Computed values

* MgZn3S4 (P3m1): PET-OMat-S (machine-learned potential) volume 20.9 Å³/atom
* platinum(II,IV) oxide (Pm3̄n, cubic), -1.5% uniaxial strain parallel to [001]: PBEsol volume 12.3 Å³/atom
* ScVNO (P4/mmm, tetragonal), fixed LuVNO cell: TPSS calculated band gap 0.18 eV
* Co₃Si₂ (R3̄m, rhombohedral), fixed Co₃Ge₂ cell: PBEsol net magnetic moment 0.17 μB/atom
* MAX-phase V₂GaC, under biaxial strain of -1.2% in the (101̄0) plane: PBEsol volume 11.4 Å³/atom
* ScTa₂Ga₄ (I4/mmm, tetragonal): HSEsol lowest optical phonon at the zone centre (negative if imaginary) 85.47 cm⁻¹
* C₄H₉N (P2₁/c, monoclinic), shear strain of +6.75% between the [100] and [010] directions: r2SCAN+rVV10 energy relative to the unstrained cell 0.694 meV/atom, shear stress 0.429 GPa
* C₂I₄O₂Pt₂ (C2/c, monoclinic): HSE06+D3(BJ) (remark: doubtful) mean electron effective mass 1.68 m_e
* Pb3Ge5Se2Te6 (Cm), -0.5% uniaxial strain along [100]: rMS-RPBEl calculated band gap 0.47 eV
* BaSr2AlO4F (I4/mcm), -2.4% biaxial strain in the (110) plane: HSE06 calculated smallest direct gap 6.206 eV, hole mass (harmonic mean over directions) 1.691 m_e, energy relative to the unstrained cell 11.42 meV/atom, mean in-plane stress, positive in tension -5.339 GPa
* V5Cu (P4/mmm): PBEsol elastic constant C33 268.2 GPa, elastic constant C44 23.10 GPa, Poisson's ratio (Hill average) 0.402, longitudinal speed of sound in a polycrystal 5.965 km/s, transverse speed of sound in a polycrystal 2.417 km/s, elastic Debye temperature 348.7 K
* SrScAg₂Ga₂ (P3̄m1, trigonal), +0.75% uniaxial strain parallel to [0001]: SevenNet-0 (machine-learned potential) energy relative to the unstrained cell 0.175 meV/atom, uniaxial stress, positive in tension 0.321 GPa
* Nb₂Ru₇ (C2/m, monoclinic): PET-OMat-S (machine-learned potential) volume 15.1 Å³/atom
* HfPt₂Se₄Te₂ (Cm, monoclinic), under biaxial strain of +2% in the (001) plane: r2SCAN+D3(BJ) density of states within about 0.2 eV of the Fermi level 0.123 states/eV per atom, energy relative to the unstrained cell 7.412 meV/atom, mean in-plane stress, positive in tension 2.407 GPa
* ordered Y₂Si₀.₅Ge₀.₅Se (Cmmm, orthorhombic): MGGAC density of states within about 0.2 eV of the Fermi level 0.167 states/eV per atom
* AgNCO (Cm, monoclinic): revTPSS mean electron effective mass 1.01 m_e
* Ca3MnBi2O9 (P-3m1): PBEsol net magnetic moment 0.21 μB/atom
* Mo3SSe5 (Cm): LDA calculated smallest direct gap 1.408 eV
* MgHg₂S₃ (Cc, monoclinic): SevenNet-0 (machine-learned potential) lowest optical phonon at the zone centre (negative if imaginary) 24.55 cm⁻¹
* Nb2Co (P-3m1), -1% biaxial strain in the (0001) plane: PBEsol volume 14.9 Å³/atom
* urea phase IV (CH₄N₂O): LDA hole mass (harmonic mean over directions) 2.824 m_e
* Sr₂Pt₃LiSn₄ (P4̄m2, tetragonal): PBEsol volume 22.8 Å³/atom
* RhPt₈ (I4/mmm, tetragonal): WC density of states within about 0.2 eV of the Fermi level 1.882 states/eV per atom
* CoNiAl (P3m1): vdW-DF-cx calculated band gap 0.00 eV